Computed values

formula; symmetry; case; functional; remark; principal ¹⁷⁷Hf hyperfine value (smallest in size) [MHz]; principal ¹⁷⁷Hf hyperfine value (middle in size) [MHz]; principal ¹⁷⁷Hf hyperfine value (largest in size) [MHz]
monoclinic HfO2; P21/c; Sr on Hf's site next to interstitial Li, charge 0, spin 1/2, about C1 symmetry, nucleus: Hf with 7 O at 1.96 to 2.26 Å, 2.26 Å from the atom with the most spin; HSE06; "this charge is never the stable one; the isotropic part lacks core polarization"; -18.5; -19.0; -21.4